First-principles data

At the r²SCAN level, Ca3Nd3Cu3AlO12 (space group P4/nmm) shows a formation energy of -2.70 eV per atom.
According to r²SCAN, Tl7InO12 (space group R-3) has a formation energy of -0.89 eV per atom.